DFT results

Within r2SCAN+rVV10, C2H6MnO6P2 (space group P-1) (at T = 300 K) is found to have a frequency below which heat is carried (50%) of 54 cm-1 and a frequency below which heat is carried (90%) of 133 cm-1.

Na6MnS4 (space group P63mc) (at T = 300 K) was studied in DFT-r2SCAN, where its frequency below which heat is carried (50%) equals 43 cm-1 and its frequency below which heat is carried (90%) equals 140 cm-1.

Within r2SCAN+U, Mn2Ti3O8 (space group C2/m) (at 300 K) is found to have a frequency below which heat is carried (50%) of 66 cm-1 and a frequency below which heat is carried (90%) of 229 cm-1.

ZnWN2 (space group P63/mmc) (at T = 600 K) was studied in DFT-r2SCAN, where its frequency below which heat is carried (50%) equals 150 cm-1 and its frequency below which heat is carried (90%) equals 243 cm-1.

Within DFT-r2SCAN, BeSiAsP (space group Cc) (at T = 600 K) is found to have a frequency below which heat is carried (50%) of 80 cm-1 and a frequency below which heat is carried (90%) of 150 cm-1.

Sr5SeS4 (space group C2/m) (at T = 600 K) was studied in r2SCAN+rVV10, where its frequency below which heat is carried (50%) equals 57 cm-1 and its frequency below which heat is carried (90%) equals 123 cm-1.

Within r2SCAN+rVV10, Mg4MnTe4S (space group I-4) (at T = 300 K) is found to have a frequency below which heat is carried (50%) of 28 cm-1 and a frequency below which heat is carried (90%) of 50 cm-1.

BaAu2SnSe4 (space group I222) (at T = 300 K) was studied in r2SCAN+rVV10, where its frequency below which heat is carried (50%) equals 24 cm-1 and its frequency below which heat is carried (90%) equals 65 cm-1.